At the PBEsol level, SrZrSbAsO8 (Cm) shows an energy of formation of -2.13 eV/atom.

At the LDA level, Mo2RhNi (P4/mmm) shows an energy of formation of -0.08 eV/atom.

At the r²SCAN+rVV10 level, Br₄GeMn (C2/m, monoclinic) shows an energy of formation of -1.10 eV/atom.

At the LDA level, C₁₇H₁₅NS₄ (P1, triclinic) (remark: doubtful: it includes the strain energy of another functional's geometry) shows an energy of formation of 0.06 eV/atom.

At the PBEsol level, B₆LaNi₁₂ (R3̄m, rhombohedral) shows an energy of formation of -0.44 eV/atom.

At the MACE-MPA-0 (machine-learned potential) level, SrNi2Ga2 (P4/nmm) shows an energy of formation of -0.40 eV/atom.

According to PBEsol, CaSc2Ni (P4/mmm) has an energy of formation of -0.13 eV/atom.

At the r²SCAN level, BaFeNiO₅Y (P4mm, tetragonal) shows an energy of formation of -2.49 eV/atom.

According to r²SCAN, Au₈Mg₃ (C2/m, monoclinic) has an energy of formation of -0.43 eV/atom.

At the PBEsol level, Cl₁₀CsLiSn₄ (I422, tetragonal) shows an energy of formation of -1.26 eV/atom.

At the PET-OMat-S (machine-learned potential) level, Se₅Sn₄Zn (I4, tetragonal) shows an energy of formation of -0.42 eV/atom.

According to PET-OMat-S (machine-learned potential), AlMn₃V₂ (P4/mmm, tetragonal) has an energy of formation of -0.31 eV/atom.

According to PBEsol, LiNbOsSn (F-43m) has an energy of formation of -0.31 eV/atom.

At the r²SCAN level, O₅SSn₂ (P4̄2₁c, tetragonal) shows an energy of formation of -1.46 eV/atom.

At the r²SCAN level, Bi₃O (P6₃/mcm, hexagonal) shows an energy of formation of -0.12 eV/atom.

According to PBEsol, Ni₇Pt₃ (Amm2, orthorhombic) has an energy of formation of -0.05 eV/atom. In experiments on Pt0.3Ni0.7 (alloy, Fm-3m), the formation enthalpy is -7.811 kJ/mol (298 K, solid solution, from solid Pt and Ni).